rhombohedral SbSeTeTl (No. 160) by r2SCAN => modulus of rigidity (G) 18 GPa, Young's modulus of elasticity 46 GPa
Co3RhSn3Ge3Te6 (R-3) by perturbation theory (r2SCAN) => ε_∞ (AMSET input) 22.2
RuS2 (Pnnm) by HSE06 => frequency of the highest optical mode at Γ calculated with the HSE06 hybrid functional, neglecting LO–TO splitting 477 cm-1, IR intensity of the strongest mode (HSE06) 229 km/mol per formula unit, total IR intensity per unit volume (HSE06) 13.57 km/mol per Å³, HSE06 intensity of the strongest IR band as a share of the total IR intensity 37 %, HSE06 frequency of the most intense IR mode 396 cm-1
rhombohedral Al3As4InSeZn (No. 160) by HSE06 => formation energy -0.58 eV atom⁻¹
KMgBr3 (R-3) by r2SCAN => calculated minimum direct energy gap 5.04 eV
tetragonal AsCd2Li3Si (No. 115), (100) facet by r2SCAN => surface energy γ 0.67 J m⁻²
rhombohedral ordered LuInTe1.5Se0.5 (No. 166) by r2SCAN with the gap of HSE06, with independent particles => film extinction coefficient at 365 nm 1.88, Re(ñ) of the film at 365 nm 4.56
orthorhombic CaMnSb3 (No. 57), (110) facet by r2SCAN => surface energy γ 0.53 J m⁻²
orthorhombic O4SbSc (No. 65), temperature: 300 by Boltzmann equation in r2SCAN => r2SCAN BTE lattice thermal conductivity at room temperature, averaged over x, y and z 33.50 W/m-K, smallest principal value of the lattice thermal conductivity tensor at room temperature from the Boltzmann transport equation with r²SCAN 19.68 W/m-K, max-to-min anisotropy ratio of the phonon thermal conductivity at room temperature from r²SCAN BTE calculations 2.60, r2SCAN Boltzmann-equation mean phonon linewidth relative to frequency at room temperature 0.90 %, off-diagonal share of the lattice thermal conductivity at room temperature from r2SCAN Boltzmann transport 1.00 %
rhombohedral AlNi4Si3 (No. 146) by r2SCAN, from the Fermi surface => average Drude plasma frequency 3.12 eV
Pt3Bi2S2 (I213) by G0W0 from r2SCAN => G0W0 electron lifetime at 2 eV 9.8 fs, inelastic mean free path of electrons at 2 eV from one-shot GW 2.9 nm, inelastic mean free path of electrons at 5 eV from one-shot GW 1.8 nm, G0W0 hole lifetime at 2 eV 10.9 fs, G0W0 hole inelastic mean free path at 2 eV 1.7 nm
orthorhombic P2SSc2Y (No. 71) by phonons alone in r2SCAN, at 300 K => electron mean free path λ at room temperature (r2SCAN) 13.1 nm
tetragonal BaO6PbTi2 (No. 107) by r2SCANh => calculated minimum direct energy gap 3.40 eV, calculated energy gap including spin-orbit interaction 3.08 eV, crystallographic density D_x 6.87 g/cm3, formation energy with respect to competing phases 5 meV atom⁻¹
monoclinic Gd2O3 by Boltzmann equation in r2SCAN => off-diagonal share of the lattice thermal conductivity at room temperature from r2SCAN Boltzmann transport 16.80 %, r2SCAN Boltzmann-equation mean phonon linewidth relative to frequency at room temperature 5.06 %
MnB4 (P21/c), (100) surface, no spin by LDA => electron work function 4.93 eV
orthorhombic N4Ta2Y (No. 63) by r2SCAN => frequency of the highest optical mode at q = 0 neglecting LO–TO splitting 742 cm-1, wavenumber of the softest optical phonon 70 cm-1, in-phase vibration frequency of Y and its periodic replicas 187 cm-1
orthorhombic O12SnTh5 (No. 29) by HSE06 => total magnetic moment per atom 0.00 μ_B/atom
chalcopyrite ZnGeSb2 (I-42d), (103) surface by r2SCAN => surface energy γ 0.65 J m⁻²
rhombohedral Br6Ca3Cl2Na2 (No. 166) by the Bethe-Salpeter equation (on r2SCAN's bands) => BSE binding energy of the lowest singlet exciton 1.391 eV, ΔE_ST 58.4 meV, oscillator strength f of the lowest-energy bright exciton, maximized over light polarization 0.2 per nm³, total oscillator strength of the lowest bright exciton 0.11 per nm³, splitting between the lowest singlet and the first non-dark singlet 26 meV, splitting between the lowest singlet and the lowest bright exciton 120 meV
orthorhombic ordered In0.4Al0.6Sb (No. 36) by DD-r2SCANH with spin-orbit coupling => DD-r2SCANH minimum direct gap minus fundamental gap 0.00 eV
GaWN3 (Cc), (100) surface by r2SCAN (remark: may be polar) => surface energy γ 1.47 J m⁻²
TiV2C3 (C2/m) by r2SCAN => phonon-limited resistivity along the most conductive direction at room temperature 32.83 μΩ-cm
trigonal HgMg2Te3 (No. 144), temperature: 300 by r2SCAN => κ_L along c at room temperature (r2SCAN-BTE) 1.24 W/m-K
trigonal BiLa2NaSSe (No. 156) by rev-vdW-DF2 => calculated minimum direct energy gap 1.02 eV